First-principles data

Compound & Space group & System & Theory & Remark & Mean electron effective mass [m_e] \\
\hline
yttrium scandium indium nitride YSc₂In₂N₅ & #139 & - & DFT (r2SCAN) & - & 0.38 \\
Hf₅S₈Se₂ & #12 & - & DFT (LDA) & doubtful & 0.56 \\
Sn₂TeSeO₁₀ & #5 & - & PBEsol+D3(BJ) & - & 0.44 \\
TeSe2 & C2 & sheet, 1 layer & r²SCAN+D3(BJ) & doubtful & 0.45 \\
B₅P₂AsSb₂ & #1 & - & hybrid DFT (HSE06) & - & 0.28 \\
CaMgP2Se6 & R3 & sheet, 1 layer & rVV10 & - & 0.49 \\
GaCl (gallium(I) chloride) & #12 & 2D sheet, 4 layers & DFT (LDA) & - & 0.49 \\
cesium iridium hydride Cs₃IrH₆ & #225 & - & DFT (r2SCAN) & - & 0.50 \\
Be6Mn8Si6O24SeS & P23 & - & DFT-PBEsol & not the ground state; doubtful: two programs disagree under PBEsol & 1.01 \\
BaSr3S2H4 & Cm & - & DFT (r2SCAN) & doubtful & 0.66 \\
Ba4SnGeO8 & Pm & - & DFT-PBEsol & - & 0.45 \\
MgB₂F₈ & #12 & - & DFT (r2SCAN) & - & 0.64 \\
H₆Cd₂SeSBr₆ & #1 & - & r²SCAN+D3(BJ) & - & 0.31 \\
actinium zinc vanadium nitride AcZn₂VN₄ & #121 & - & DFT (r2SCAN) & - & 0.94 \\
palladium tin selenide PdSnSe₄ & #12 & - & HISS & - & 0.43 \\
In2Al2Se3Te & Pm & - & rev-vdW-DF2 & - & 0.18 \\